DFT results

We ran ωB97X-D3(BJ) on the gas-phase TiHCl3···AlH3 adduct formed prior to ligand exchange to TiH2Cl2 and AlH2Cl (singlet) and found that its Mayer bond order for the additional inter-reactant H-Al bond is 0.59 and its Hirshfeld group charge Q of the atoms originating from the first reactant is -0.19 e.